Calculated properties

At the r²SCAN level, In5Cu (space group P4/mmm) (under biaxial strain of -1.5% in the (100) plane) shows a DOS near E_F (about ±0.2 eV) of 0.435 states/eV per atom, a strain energy E_s of 1.951 meV atom⁻¹ and an avg. in-plane stress (+ = tension) of -0.684 GPa.

At the SOGGA level, AgTi2Zr2 (space group Cmmm) shows a DOS near E_F (about ±0.2 eV) of 1.072 states/eV per atom.